{"compound": "orthorhombic CdPtSc", "space_group": "#63", "method": "DFT-r2SCAN", "ρ [g/cm^3]": 10.34, "decomposition energy ΔEd (compound minus competing phases) [meV per atom]": 1, "E_coh [eV atom⁻¹]": 4.48, "electronic DOS g(EF) [per eV per atom]": 0.59}
{"compound": "orthorhombic Be6SiO8", "space_group": "#36", "method": "DFT-r2SCAN", "ρ [g/cm^3]": 3.05, "decomposition energy ΔEd (compound minus competing phases) [meV per atom]": 50, "E_coh [eV atom⁻¹]": 6.29}
{"compound": "tetragonal ZnHgS2", "space_group": "#122", "method": "DFT-r2SCAN", "ρ [g/cm^3]": 6.09, "decomposition energy ΔEd (compound minus competing phases) [meV per atom]": 22, "E_coh [eV atom⁻¹]": 2.55}
{"compound": "orthorhombic BaLiN2", "space_group": "#38", "method": "DFT-r2SCAN", "ρ [g/cm^3]": 4.45, "decomposition energy ΔEd (compound minus competing phases) [meV per atom]": 195, "E_coh [eV atom⁻¹]": 3.69}
{"compound": "hexagonal Al5VTi2B16", "space_group": "#191", "method": "DFT-r2SCAN", "ρ [g/cm^3]": 3.76, "decomposition energy ΔEd (compound minus competing phases) [meV per atom]": 24, "E_coh [eV atom⁻¹]": 5.84, "electronic DOS g(EF) [per eV per atom]": 0.19}
{"compound": "monoclinic OF7P", "space_group": "#4", "method": "r²SCAN+rVV10", "ρ [g/cm^3]": 2.52, "decomposition energy ΔEd (compound minus competing phases) [meV per atom]": 34, "E_coh [eV atom⁻¹]": 3.29}
{"compound": "Ti2V5C4N3", "space_group": "R-3m", "method": "DFT-r2SCAN", "ρ [g/cm^3]": 5.77, "decomposition energy ΔEd (compound minus competing phases) [meV per atom]": 98, "E_coh [eV atom⁻¹]": 6.54, "electronic DOS g(EF) [per eV per atom]": 0.27}
{"compound": "hexagonal Al2Be3Ni", "space_group": "#194", "method": "DFT-r2SCAN", "ρ [g/cm^3]": 3.73, "decomposition energy ΔEd (compound minus competing phases) [meV per atom]": 19, "E_coh [eV atom⁻¹]": 4.16, "electronic DOS g(EF) [per eV per atom]": 0.15}
{"compound": "tetragonal Ga2Cd3Si2As4S4", "space_group": "#81", "method": "DFT-r2SCAN", "ρ [g/cm^3]": 4.54, "decomposition energy ΔEd (compound minus competing phases) [meV per atom]": 31, "E_coh [eV atom⁻¹]": 3.29}
{"compound": "triclinic Re5TaTe8", "space_group": "#1", "method": "r²SCAN+rVV10", "ρ [g/cm^3]": 9.99, "E_coh [eV atom⁻¹]": 4.98}
{"compound": "cubic AlSr2GeO6", "space_group": "#225", "method": "DFT-r2SCAN", "ρ [g/cm^3]": 5.60, "decomposition energy ΔEd (compound minus competing phases) [meV per atom]": 99, "E_coh [eV atom⁻¹]": 5.48, "electronic DOS g(EF) [per eV per atom]": 0.40}
{"compound": "CuBe18BSe20", "space_group": "P2", "method": "DFT-HSE06", "ρ [g/cm^3]": 4.42, "decomposition energy ΔEd (compound minus competing phases) [meV per atom]": 23}
{"compound": "marcasite-type RuTe2", "space_group": "Pnnm", "measured": "RuTe2 (pyrite, Pa-3): density 9.066 g/cm³", "method": "r²SCAN+rVV10", "ρ [g/cm^3]": 8.63, "E_coh [eV atom⁻¹]": 4.31}
{"compound": "cubic RhAsSe", "space_group": "#198", "measured": "RhAsSe (pyrite-type derivative): density 8.16 g/cm³ (298 K, X-ray density)", "method": "r²SCAN+rVV10", "ρ [g/cm^3]": 8.10, "decomposition energy ΔEd (compound minus competing phases) [meV per atom]": 10, "E_coh [eV atom⁻¹]": 4.54}
{"compound": "trigonal Mn2MgBaO6", "space_group": "#162", "method": "DFT-r2SCAN", "ρ [g/cm^3]": 4.57, "decomposition energy ΔEd (compound minus competing phases) [meV per atom]": 42, "E_coh [eV atom⁻¹]": 5.22}
{"compound": "rhombohedral Si6BAs", "space_group": "#160", "method": "DFT-r2SCAN", "ρ [g/cm^3]": 2.88, "decomposition energy ΔEd (compound minus competing phases) [meV per atom]": 87, "E_coh [eV atom⁻¹]": 4.60}